| compound | functional | result |
|---|---|---|
| InSe(0001) (P6_3/mmc) on top of PrNbO4(22-1) | r2SCAN+rVV10 | work of separation (WoS) 0.38 J/m2; shortest interatomic distance across the interface 2.80 angstrom; dipole-induced potential shift at the interface -0.18 eV |
| triclinic HfZrO4(101) [baddeleyite (-101)] deposited on hexagonal BN(0001) | r2SCAN+rVV10 with HSE06 band edges | VBO (HfZrO4 relative to BN) -1.16 eV; CBO (HfZrO4 relative to BN) -1.31 eV |